{"compound": "triclinic F4H3NZr", "space_group": "P-1, triclinic", "method": "r²SCAN+rVV10", "V/N [Å³/atom]": 10}
{"compound": "orthorhombic C15H8F2O", "space_group": "Pmn2_1, orthorhombic", "method": "r²SCAN+rVV10 shifted to the HSE06 gap", "direct absorption edge (α = 1 μm⁻¹) [eV]": 3.78, "calculated offset of the absorption onset above the band gap [eV]": 0.17, "direct absorption edge (α = 10 μm⁻¹) [eV]": 4.09, "direct contribution to the absorption coefficient at 589 nm [per μm]": 0.00, "theoretical maximum power conversion efficiency of a 0.5 μm thick solar cell from direct absorption [%]": 0.2}
{"compound": "monoclinic Ba2Cu2Sn", "space_group": "C2/c, monoclinic", "method": "r²SCAN", "number of electrons in occupied 5p states per Ba atom": 6.0, "occupied Ba 5p band center relative to the Fermi level [eV]": -14.07, "number of electrons in occupied 3d states per Cu atom": 9.8, "occupied Cu 3d band center relative to the Fermi level [eV]": -2.82, "number of electrons in occupied 5s states per Sn atom": 1.7, "occupied Sn 5s band center relative to the Fermi level [eV]": -7.05}
{"compound": "hexagonal HP3Sr5", "space_group": "P6_3/mcm, hexagonal", "method": "r²SCAN+rVV10", "ΔHf [eV/atom]": -1.2}